First-principles data

Q: What does Boltzmann equation in r²SCAN+U give for BaCuO₂(O₂) (#2) (remark: without scattering by spins)?
A: The ratio of the largest to the smallest principal lattice thermal conductivity at 300 K in r2SCAN with a Hubbard U correction is 1.53, the smallest eigenvalue of the κ_lat tensor (r2SCAN+U, T = 300 K) is 2.14 W/(m·K) and the Tr(κph)/3 at 300 K from the phonon Boltzmann equation at the r2SCAN+U level is 2.65 W/(m·K).